Computed values

Compound & Space group & Method & Remark & Result \\
\hline
trigonal KLiMg2Sb2(01-11) surface & P-3m1, trigonal & r2SCAN meta-GGA & perhaps lowered by a distortion & surface energy 0.38 J/m² \\
Ga4As3P & P-43m & r2SCAN meta-GGA & - & rigidity modulus 50 GPa; E 123 GPa \\
tetragonal Mn4OsIr2Ga(1 1 2) surface & I-4m2, tetragonal & r2SCAN meta-GGA & - & E_vac − EF 4.36 eV \\
orthorhombic RbTiCdAs2 & Pmmn, orthorhombic & r2SCAN meta-GGA & - & E_form -0.66 eV/atom \\